[DFT-r2SCAN] FeWB (space group Pnma), NM calculation: bulk modulus = 356 GPa
[r2SCAN+U] MgFe₂Al₂GeV₂O₁₂ (space group R3): bulk modulus = 214 GPa
[DFT-r2SCAN] ScMoF6 (space group Fm-3m): bulk modulus = 102 GPa
[DFT-r2SCAN] MgMn3GeSe2 (space group P4/nmm): bulk modulus = 22 GPa
[DFT-r2SCAN] Mo3C2H (space group P-6m2): bulk modulus = 330 GPa
[r2SCAN+rVV10] V₃Ga₂S₆ (space group P3̄): bulk modulus = 75 GPa
[DFT-PBEsol] V₂Ti₄Sr₅KN₁₂ (space group P4mm): bulk modulus = 122 GPa
[r2SCAN+rVV10] LiCuBeSiO4 (space group I-4): bulk modulus = 141 GPa
[r2SCAN+U] Fe₃SrRbO₆ (space group P2₁): bulk modulus = 42 GPa
[DFT-r2SCAN] Fe₄Nb₂KP₄ (space group I4/mmm): bulk modulus = 93 GPa
[DFT-r2SCAN] MgS (space group P4₂/mnm): bulk modulus = 54 GPa [experiment: MgS (Fm-3m): bulk modulus = 78.9 GPa]
[DFT-r2SCAN] GaMo₂VB₄ (space group Pmmm): bulk modulus = 260 GPa